Calculated properties

CaHfO3 in R-3, (10-11) surface, 9.1 Å film by LDA => valence band maximum below the vacuum level 5.50 eV
Zn2OS in I-42d, (110) facet, film thickness 8.7 Å by WC => valence band maximum below the vacuum level 5.86 eV
alpha-MgCl2 in R-3m, sheet, 2 layers by HSE06+D3 => valence band maximum below the vacuum level 9.19 eV
BaHfSe3 in Cmcm, (001) facet, film thickness 10.4 Å by HLE16 => valence band maximum below the vacuum level 5.82 eV